Relaxed structures from a DFT study of the etch step (*O)2Si(OH)2 + H2O(g) + H2O(g) → (*O)Si(OH)3 + *OH + H2O(g) (H2O breaking the Si-O back bond, with a second H2O as the proton's relay; once the site has reacted with 1 H2O) on amorphous SiO2 with 1.4 free OH per nm²

They can include metastable forms, forms that only their symmetry keeps from distorting, and reference structures, such as a clean host or a free molecule. Many lattices were held, and may come from another functional. Learned potentials proposed many of the starting structures, and made any amorphous part.

A slab (14 H, 61 O and 29 Si atoms), relaxed in r2SCAN+rVV10 with the first 34 atoms held:
104
Lattice="12.0481 0 0 -0.1842 12.0409 0 0 0 27.5" pbc="T T F"
H 6.495 8.504 6
H 1.397 2.37 6.221
H 5.891 4.253 6.189
H 11.44 11.547 6.235
O 0.269 11.591 6.618
O 0.771 2.226 6.933
O 8.161 3.645 7.092
H 10.633 4.226 7.212
Si 6.606 3.958 7.436
Si 6.571 8.685 7.449
Si 0.771 0.764 7.654
O 7.192 10.182 7.743
H 2.94 4.14 7.884
Si 9.444 3.98 8.027
O 5.941 2.668 8.148
O 7.549 7.546 8.092
O 5.076 8.57 8.086
O 2.237 0.405 8.21
O 6.488 5.182 8.481
O 9.145 0.083 8.704
O 11.695 0.874 8.784
O 9.067 5.368 8.81
O 3.884 10.753 8.875
O 9.703 2.679 8.951
Si 7.654 6.183 8.968
Si 7.948 10.878 9
Si 3.326 0.06 9.347
Si 10.2 1.178 9.301
Si 4.285 9.267 9.312
O 8.806 9.659 9.647
O 2.968 8.441 9.835
O 6.863 11.426 10.101
O 5.329 9.28 10.562
O 2.308 11.819 10.685
Si 2.981 4.286 9.374
Si 5.347 2.496 9.621
O 2.995 5.877 9.585
O 4.472 1.147 9.657
O 4.35 3.699 10.016
O 1.75 3.626 10.233
O 6.686 2.564 10.503
O 7.341 6.432 10.533
Si 2.857 7.06 10.647
O 10.433 1.081 10.886
Si 9.177 9.475 11.258
O 1.428 6.896 11.407
O 10.663 9.995 11.65
Si 7.678 2.497 11.749
O 9.135 3.209 11.695
O 4.11 7.116 11.683
Si 7.136 11.584 11.686
Si 1.324 3.323 11.776
O 9.004 7.947 11.777
O 11.769 3.162 11.891
Si 5.05 8.433 11.943
O 8.092 0.938 11.959
Si 10.432 2.247 12.017
Si 7.682 7.018 12.003
O 8.093 10.358 12.08
Si 2.06 0.281 12.172
O 2.019 1.925 12.27
O 6.458 7.949 12.526
O 0.399 11.773 12.58
O 1.741 4.635 12.725
O 5.864 11.741 12.675
Si 1.129 6.19 12.833
O 4.254 9.4 12.934
O 6.839 3.023 12.992
Si 11.338 10.632 13
O 7.832 5.847 13.096
O 2.961 11.751 13.235
O 11.631 5.977 13.268
O 10.378 1.522 13.441
O 0.168 9.433 13.707
O 1.735 7.234 13.948
Si 3.706 10.502 13.966
O 10.194 11.212 13.979
Si 6.133 12.003 14.3
Si 9.378 0.529 14.4
H 0.374 1.099 14.514
O 9.628 4.684 14.524
O 7.729 11.68 14.514
Si 7.129 2.663 14.552
H 0.931 4.137 14.576
Si 8.132 5.338 14.618
Si 1.323 8.697 14.573
Si 11.094 5.312 14.669
O 6.019 1.484 14.85
O 2.579 9.692 14.821
O 8.539 1.98 14.877
O 4.936 11.053 14.898
O 0.097 4.097 15.066
O 7.121 4.168 15.18
O 0.366 1.375 15.446
H 0.219 2.35 15.392
O 8.079 6.574 15.655
H 11.181 0.87 15.851
O 10.951 6.408 15.851
O 10.155 0.558 16.01
H 8.95 6.85 15.973
H 11.65 7.071 16.026
O 0.753 8.316 16.065
H 9.717 1.27 16.502
H 0.661 9.036 16.695

A slab (14 H, 61 O and 29 Si atoms), relaxed in r2SCAN+rVV10 with the first 34 atoms held:
104
Lattice="12.0481 0 0 -0.1842 12.0409 0 0 0 27.5" pbc="T T F"
H 6.495 8.504 6
H 1.397 2.37 6.221
H 5.891 4.253 6.189
H 11.44 11.547 6.235
O 0.269 11.591 6.618
O 0.771 2.226 6.933
O 8.161 3.645 7.092
H 10.633 4.226 7.212
Si 6.606 3.958 7.436
Si 6.571 8.685 7.449
Si 0.771 0.764 7.654
O 7.192 10.182 7.743
H 2.94 4.14 7.884
Si 9.444 3.98 8.027
O 5.941 2.668 8.148
O 7.549 7.546 8.092
O 5.076 8.57 8.086
O 2.237 0.405 8.21
O 6.488 5.182 8.481
O 9.145 0.083 8.704
O 11.695 0.874 8.784
O 9.067 5.368 8.81
O 3.884 10.753 8.875
O 9.703 2.679 8.951
Si 7.654 6.183 8.968
Si 7.948 10.878 9
Si 3.326 0.06 9.347
Si 10.2 1.178 9.301
Si 4.285 9.267 9.312
O 8.806 9.659 9.647
O 2.968 8.441 9.835
O 6.863 11.426 10.101
O 5.329 9.28 10.562
O 2.308 11.819 10.685
Si 2.961 4.291 9.377
Si 5.339 2.506 9.624
O 2.971 5.882 9.597
O 4.474 1.149 9.655
O 4.339 3.707 10.008
O 1.735 3.632 10.238
O 6.661 2.595 10.536
O 7.329 6.432 10.531
Si 2.845 7.065 10.66
O 10.429 1.068 10.886
Si 9.171 9.472 11.252
O 1.431 6.927 11.446
O 10.66 9.985 11.635
O 9.145 3.204 11.697
O 4.113 7.117 11.683
Si 7.135 11.584 11.684
Si 7.686 2.499 11.756
Si 1.312 3.338 11.791
O 8.995 7.942 11.772
O 8.09 0.937 11.942
O 11.761 3.151 11.887
Si 5.044 8.435 11.942
Si 10.438 2.233 12.021
Si 7.668 7.018 11.996
O 8.088 10.352 12.078
Si 2.063 0.304 12.165
O 2.029 1.941 12.252
O 6.455 7.956 12.532
O 0.414 11.756 12.536
O 1.695 4.658 12.72
O 5.863 11.745 12.673
Si 1.11 6.195 12.864
O 4.248 9.403 12.935
O 6.908 3.009 13.045
Si 11.349 10.65 12.963
O 7.818 5.839 13.088
O 11.579 6.068 13.236
O 2.971 11.782 13.231
O 10.367 1.505 13.442
O 0.136 9.419 13.692
Si 3.705 10.522 13.949
O 1.718 7.249 13.98
O 10.19 11.177 13.958
H 10.504 8.409 14.337
Si 6.144 12.002 14.296
Si 9.408 0.513 14.41
O 7.742 11.68 14.487
Si 7.195 2.639 14.601
Si 10.736 6.19 14.618
Si 1.313 8.717 14.588
Si 7.939 5.446 14.675
O 10.042 7.659 14.734
O 9.545 5.128 14.834
O 2.552 9.743 14.803
O 6.062 1.474 14.877
O 4.938 11.058 14.892
O 8.602 1.96 14.972
O 7.13 4.14 15.233
H 7.884 7.495 15.47
O 7.436 6.655 15.624
O 11.805 5.957 15.857
O 10.142 0.39 16.015
O 0.708 8.527 16.094
H 10.796 11.849 16.246
H 0.372 7.63 16.284
H 0.772 11.459 16.39
H 9.957 1.124 16.611
H 11.473 5.406 16.57
H 0.005 10.133 16.573
O -0.077 11.108 16.685

A slab (14 H, 61 O and 29 Si atoms), relaxed in r2SCAN+rVV10 with the first 34 atoms held:
104
Lattice="12.0481 0 0 -0.1842 12.0409 0 0 0 27.5" pbc="T T F"
H 6.495 8.504 6
H 1.397 2.37 6.221
H 5.891 4.253 6.189
H 11.44 11.547 6.235
O 0.269 11.591 6.618
O 0.771 2.226 6.933
O 8.161 3.645 7.092
H 10.633 4.226 7.212
Si 6.606 3.958 7.436
Si 6.571 8.685 7.449
Si 0.771 0.764 7.654
O 7.192 10.182 7.743
H 2.94 4.14 7.884
Si 9.444 3.98 8.027
O 5.941 2.668 8.148
O 7.549 7.546 8.092
O 5.076 8.57 8.086
O 2.237 0.405 8.21
O 6.488 5.182 8.481
O 9.145 0.083 8.704
O 11.695 0.874 8.784
O 9.067 5.368 8.81
O 3.884 10.753 8.875
O 9.703 2.679 8.951
Si 7.654 6.183 8.968
Si 7.948 10.878 9
Si 3.326 0.06 9.347
Si 10.2 1.178 9.301
Si 4.285 9.267 9.312
O 8.806 9.659 9.647
O 2.968 8.441 9.835
O 6.863 11.426 10.101
O 5.329 9.28 10.562
O 2.308 11.819 10.685
Si 3.047 4.292 9.373
O 4.468 1.14 9.643
Si 5.369 2.46 9.625
O 3.07 5.881 9.581
O 4.422 3.698 10.028
O 1.82 3.626 10.216
O 6.707 2.335 10.529
O 7.304 6.418 10.526
Si 2.839 7.055 10.644
O 10.39 1.078 10.883
O 1.391 6.86 11.344
Si 9.128 9.441 11.264
O 9.101 3.2 11.622
O 11.763 3.232 11.72
Si 1.329 3.363 11.746
O 4.071 7.127 11.705
O 10.584 10.001 11.679
Si 7.069 11.534 11.7
Si 7.691 2.447 11.774
O 8.961 7.913 11.768
Si 10.465 2.319 11.936
Si 5.014 8.438 11.949
Si 7.631 6.993 12.002
O 7.996 10.289 12.078
Si 1.992 0.299 12.152
O 8.163 0.852 12.17
O 1.97 1.945 12.255
O 6.418 7.934 12.534
O 0.312 11.802 12.465
O 5.762 11.821 12.602
O 1.688 4.663 12.698
Si 1.048 6.202 12.8
O 4.221 9.437 12.911
O 6.848 2.984 12.999
Si 11.273 10.705 12.989
O 7.777 5.802 13.075
O 11.528 6.011 13.165
O 2.85 11.746 13.243
O 10.367 1.638 13.368
O 0.075 9.564 13.781
Si 9.147 0.572 13.914
O 1.64 7.311 13.85
O 10.047 11.335 13.885
Si 3.601 10.491 13.956
Si 6.015 12.011 14.258
O 7.603 11.655 14.391
Si 7.116 2.627 14.57
Si 1.214 8.72 14.596
O 9.571 5.007 14.71
Si 7.986 5.404 14.655
Si 10.823 6.04 14.655
O 8.544 1.888 14.815
O 2.513 9.667 14.819
O 5.979 1.486 14.858
H 1.499 3.093 14.873
O 4.838 11.071 14.862
O 10.157 7.499 14.957
O 7.139 4.107 15.209
H 10.744 8.157 15.361
O 7.555 6.607 15.634
H 8.17 7.353 15.614
O 1.099 3.433 15.679
H 0.429 4.876 15.719
H 10.05 2.588 15.801
O 11.931 5.718 15.788
H 0.286 2.904 15.862
O 0.572 8.361 16.037
H 0.565 7.412 16.261
O 10.763 2.531 16.459
H 10.553 3.212 17.107

A slab (12 H, 60 O and 29 Si atoms), relaxed in r2SCAN+rVV10 with the first 34 atoms held:
101
Lattice="12.0481 0 0 -0.1842 12.0409 0 0 0 27.5" pbc="T T F"
H 6.495 8.504 6
H 1.397 2.37 6.221
H 5.891 4.253 6.189
H 11.44 11.547 6.235
O 0.269 11.591 6.618
O 0.771 2.226 6.933
O 8.161 3.645 7.092
H 10.633 4.226 7.212
Si 6.606 3.958 7.436
Si 6.571 8.685 7.449
Si 0.771 0.764 7.654
O 7.192 10.182 7.743
H 2.94 4.14 7.884
Si 9.444 3.98 8.027
O 5.941 2.668 8.148
O 7.549 7.546 8.092
O 5.076 8.57 8.086
O 2.237 0.405 8.21
O 6.488 5.182 8.481
O 9.145 0.083 8.704
O 11.695 0.874 8.784
O 9.067 5.368 8.81
O 3.884 10.753 8.875
O 9.703 2.679 8.951
Si 7.654 6.183 8.968
Si 7.948 10.878 9
Si 3.326 0.06 9.347
Si 10.2 1.178 9.301
Si 4.285 9.267 9.312
O 8.806 9.659 9.647
O 2.968 8.441 9.835
O 6.863 11.426 10.101
O 5.329 9.28 10.562
O 2.308 11.819 10.685
Si 3.046 4.285 9.371
O 3.122 5.88 9.543
O 4.474 1.134 9.636
Si 5.369 2.456 9.625
O 4.412 3.685 10.031
O 1.81 3.657 10.229
O 6.699 2.353 10.537
O 7.306 6.416 10.531
Si 2.874 7.039 10.61
O 10.384 1.076 10.882
O 1.43 6.844 11.29
Si 9.115 9.434 11.268
O 9.095 3.193 11.628
O 11.754 3.214 11.746
O 4.104 7.105 11.689
O 10.563 10.004 11.69
Si 7.059 11.527 11.701
Si 7.681 2.436 11.787
Si 1.321 3.357 11.759
O 8.948 7.902 11.785
Si 5.003 8.456 11.945
Si 10.454 2.3 11.956
Si 7.614 6.992 12.013
O 7.978 10.274 12.074
Si 1.979 0.29 12.153
O 8.134 0.846 12.16
O 1.969 1.934 12.237
O 6.401 7.943 12.54
O 0.299 11.787 12.472
O 5.741 11.778 12.595
O 1.665 4.666 12.706
Si 1.08 6.22 12.75
O 4.161 9.407 12.905
O 6.87 2.994 13.022
O 11.542 6.177 13.031
Si 11.249 10.702 13.004
O 7.687 5.799 13.119
O 2.825 11.723 13.249
O 10.334 1.603 13.374
H 4.851 6.06 13.434
H 9.211 4.637 13.463
O 1.701 7.313 13.8
O 0.039 9.532 13.775
O 10.038 11.32 13.929
Si 9.128 0.564 13.969
Si 3.564 10.467 13.968
O 9.844 4.512 14.187
O 5.2 5.555 14.175
Si 5.994 11.979 14.252
Si 10.816 5.766 14.443
O 7.584 11.621 14.385
Si 6.776 5.546 14.529
Si 7.095 2.609 14.603
Si 1.185 8.681 14.557
O 5.947 1.452 14.828
O 2.468 9.644 14.833
O 8.507 1.856 14.86
O 4.818 11.029 14.856
O 9.995 7.043 15.038
O 7.007 4.077 15.255
H 10.55 7.747 15.41
O -0.079 5.351 15.525
H 0.13 4.417 15.621
O 7.208 6.696 15.564
H 8.149 6.937 15.557
O 0.465 8.226 15.944
H 0.703 7.353 16.279

A slab (14 H, 61 O and 29 Si atoms), relaxed in r2SCAN+rVV10 with the first 34 atoms held:
104
Lattice="12.0481 0 0 -0.1842 12.0409 0 0 0 27.5" pbc="T T F"
H 6.495 8.504 6
H 1.397 2.37 6.221
H 5.891 4.253 6.189
H 11.44 11.547 6.235
O 0.269 11.591 6.618
O 0.771 2.226 6.933
O 8.161 3.645 7.092
H 10.633 4.226 7.212
Si 6.606 3.958 7.436
Si 6.571 8.685 7.449
Si 0.771 0.764 7.654
O 7.192 10.182 7.743
H 2.94 4.14 7.884
Si 9.444 3.98 8.027
O 5.941 2.668 8.148
O 7.549 7.546 8.092
O 5.076 8.57 8.086
O 2.237 0.405 8.21
O 6.488 5.182 8.481
O 9.145 0.083 8.704
O 11.695 0.874 8.784
O 9.067 5.368 8.81
O 3.884 10.753 8.875
O 9.703 2.679 8.951
Si 7.654 6.183 8.968
Si 7.948 10.878 9
Si 3.326 0.06 9.347
Si 10.2 1.178 9.301
Si 4.285 9.267 9.312
O 8.806 9.659 9.647
O 2.968 8.441 9.835
O 6.863 11.426 10.101
O 5.329 9.28 10.562
O 2.308 11.819 10.685
Si 2.961 4.291 9.377
Si 5.339 2.506 9.624
O 2.972 5.882 9.597
O 4.474 1.148 9.655
O 4.337 3.705 10.009
O 1.734 3.635 10.241
O 6.659 2.599 10.539
O 7.33 6.431 10.531
Si 2.845 7.066 10.661
O 10.43 1.069 10.886
Si 9.171 9.472 11.253
O 1.431 6.925 11.446
O 10.659 9.987 11.637
O 9.145 3.205 11.696
O 4.113 7.118 11.684
Si 7.136 11.584 11.683
Si 7.686 2.5 11.757
Si 1.312 3.338 11.793
O 8.996 7.942 11.772
O 8.091 0.938 11.938
O 11.761 3.15 11.891
Si 5.045 8.436 11.942
Si 10.437 2.233 12.021
Si 7.669 7.017 11.996
O 8.087 10.352 12.079
Si 2.063 0.305 12.165
O 2.032 1.941 12.253
O 6.456 7.956 12.532
O 0.412 11.759 12.535
O 1.694 4.657 12.725
O 5.864 11.747 12.673
Si 1.11 6.195 12.865
O 4.249 9.404 12.936
O 6.911 3.007 13.049
Si 11.35 10.653 12.964
O 7.819 5.839 13.089
O 11.578 6.07 13.234
O 2.97 11.78 13.231
O 10.363 1.504 13.442
O 0.14 9.422 13.69
O 1.717 7.249 13.981
Si 3.706 10.522 13.95
O 10.192 11.177 13.962
H 10.498 8.41 14.331
Si 6.145 12.004 14.296
Si 9.408 0.513 14.413
O 7.743 11.681 14.486
Si 7.198 2.638 14.605
Si 10.734 6.191 14.616
Si 1.314 8.718 14.587
Si 7.939 5.446 14.677
O 10.041 7.66 14.734
O 9.545 5.126 14.832
O 2.555 9.74 14.805
O 6.064 1.474 14.882
O 4.939 11.059 14.892
O 8.604 1.96 14.98
O 7.132 4.14 15.236
H 7.896 7.492 15.478
O 7.441 6.655 15.627
O 11.803 5.959 15.856
O 10.144 0.389 16.018
O 0.707 8.528 16.093
H 10.794 11.846 16.249
H 0.368 7.632 16.282
H 0.772 11.453 16.433
H 9.961 1.124 16.613
H 11.479 5.388 16.558
H 0.001 10.124 16.577
O -0.083 11.097 16.7

A slab (10 H, 59 O and 29 Si atoms), relaxed in r2SCAN+rVV10 with the first 34 atoms held:
98
Lattice="12.0481 0 0 -0.1842 12.0409 0 0 0 27.5" pbc="T T F"
H 6.495 8.504 6
H 1.397 2.37 6.221
H 5.891 4.253 6.189
H 11.44 11.547 6.235
O 0.269 11.591 6.618
O 0.771 2.226 6.933
O 8.161 3.645 7.092
H 10.633 4.226 7.212
Si 6.606 3.958 7.436
Si 6.571 8.685 7.449
Si 0.771 0.764 7.654
O 7.192 10.182 7.743
H 2.94 4.14 7.884
Si 9.444 3.98 8.027
O 5.941 2.668 8.148
O 7.549 7.546 8.092
O 5.076 8.57 8.086
O 2.237 0.405 8.21
O 6.488 5.182 8.481
O 9.145 0.083 8.704
O 11.695 0.874 8.784
O 9.067 5.368 8.81
O 3.884 10.753 8.875
O 9.703 2.679 8.951
Si 7.654 6.183 8.968
Si 7.948 10.878 9
Si 3.326 0.06 9.347
Si 10.2 1.178 9.301
Si 4.285 9.267 9.312
O 8.806 9.659 9.647
O 2.968 8.441 9.835
O 6.863 11.426 10.101
O 5.329 9.28 10.562
O 2.308 11.819 10.685
Si 3.038 4.291 9.375
O 4.469 1.14 9.641
Si 5.367 2.463 9.625
O 3.062 5.882 9.575
O 4.415 3.698 10.025
O 1.812 3.634 10.225
O 6.702 2.35 10.532
O 7.304 6.419 10.527
Si 2.847 7.054 10.641
O 10.398 1.077 10.881
Si 9.128 9.442 11.264
O 1.405 6.873 11.356
O 9.101 3.198 11.624
O 11.754 3.237 11.733
O 4.086 7.119 11.694
O 10.583 9.995 11.702
Si 7.071 11.537 11.699
Si 7.688 2.445 11.778
Si 1.322 3.36 11.757
O 8.962 7.912 11.767
Si 10.462 2.314 11.939
Si 5.016 8.438 11.947
Si 7.629 6.995 12.002
O 7.998 10.29 12.076
Si 2.005 0.295 12.156
O 8.157 0.854 12.158
O 1.953 1.933 12.239
O 6.422 7.942 12.534
O 0.352 11.739 12.511
O 5.764 11.809 12.604
O 1.682 4.664 12.704
Si 1.06 6.199 12.802
O 4.212 9.422 12.911
O 6.857 2.983 13.01
Si 11.269 10.689 13.02
O 7.763 5.807 13.081
O 11.525 6.036 13.136
O 2.898 11.773 13.226
O 10.368 1.618 13.362
O -0.013 9.493 13.849
Si 9.154 0.578 13.945
O 1.62 7.302 13.875
Si 3.607 10.5 13.942
O 10.053 11.328 13.92
Si 6.021 12.003 14.259
O 7.609 11.645 14.392
Si 7.125 2.614 14.58
Si 10.749 6.081 14.569
H 10.569 8.339 14.577
Si 1.215 8.708 14.636
O 9.535 5.033 14.741
Si 7.941 5.403 14.665
O 8.545 1.878 14.832
O 10.064 7.541 14.79
O 2.479 9.707 14.779
O 5.978 1.476 14.857
O 4.847 11.054 14.861
O 7.114 4.099 15.217
O 7.492 6.601 15.644
H 8.046 7.39 15.584
O 11.872 5.726 15.715
O 0.702 8.359 16.12
H 0.496 7.426 16.282
H 11.588 5.111 16.397
